HSE06 gives an O vacancy near the monoclinic-HfO2(001)/amorphous-SiO2 interface (site in the amorphous SiO2 film, 2.0 Å off interface 1, CN = 2 (Si)) (remark: one site in one model; a metastable level; this method missed its lab check; includes rebonding) a vertical level above valence band of monoclinic HfO2 (charge +1 to +2) of 1.10 eV, a relaxation energy after the vertical transition (charge +1 to +2) of 3.16 eV and a mass-weighted displacement ΔQ between the charge states (+2/+1) of 11.6 amu^½ Å.